Simulation summary

Formula, Symmetry, Method, Remark, Lowest plasmon energy for the most conductive or the average polarisation [eV]
Mn6AlSi, P4/mmm, "r²SCAN, for the best-conducting or the mean polarisation", above a zero of ε1 at 0.95 eV that is too damped to count, 18.21